Computed values

rev-vdW-DF2//r²SCAN+rVV10 gives the H-terminated Ge(110) surface, one H atop each top Ge atom, after Br substitution of 4.4 H nm⁻² (1.36 nm² supercell) (remark: r2SCAN+rVV10 missed its lab check on level shifts) a vacuum level shift relative to the unmodified surface, referenced to the electrostatic potential deep in the slab of 0.97 eV.
RPBE//r²SCAN+rVV10 predicts that the ligand transfer F* + GeCl4 → Cl* + GeFCl3, which hands Cl to a top La atom (originally bonded to 9 F) on (0001) surface of LaF₃ (1.33 nm² supercell) (remark: not checked against measurements; other bonds change too) has an adsorption energy before reaction (negative if bound) of 0.64 eV, an energy change of reaction, separated reactants to products after desorption of 0.16 eV, a reaction energy with products still adsorbed, relative to the separated reactants of 0.54 eV and a desorption energy (E_des) of the gas-phase product of -0.39 eV.
HSE06 hybrid DFT gives interstitial H in amorphous In-Sc oxide (In:Sc = 5:1) (remark: a learned potential made the glass; probably too shallow; leaves out levels buried in the valence band) a σ(occupied KS H level) over sites, q = -1 of 0.22 eV.
r²SCAN+rVV10 predicts that the reaction O-Y(C5H5)2* + H2O → O-Y(C5H5)(OH)* + CpH (co-reactant's ligand exchange; following O-H* + YCp3 → O-Y(C5H5)2* + CpH; the grafted Y is bonded to one O and one OH of the surface) on hydroxylated cubic bixbyite Y₂O₃(111) with 3.1 bridging OH groups per nm² (1.94 nm² supercell) has a ZPE contribution to the surface reaction barrier E_a, referenced to the adsorbed reactant of -0.14 eV, a zero-point correction to E_TS, with the separated reactants as the zero of energy of -0.06 eV, a zero-point vibrational energy (ZPVE) correction to the adsorption energy of the reactant before it reacts of 0.08 eV and a change in the reaction energy on including ZPE, for separated reactants going to separated products of 0.00 eV.